Computed values

Ir(211) with adsorbed HCO
functional: rev-vdW-DF2
nearest-neighbour C_ads–Ir_surf distance: 1.94 Å
nearest-neighbour O_ads–Ir_surf distance: 2.10 Å
internal C-H bond length of the adsorbate: 1.11 Å
internal C-O bond length of the adsorbate: 1.27 Å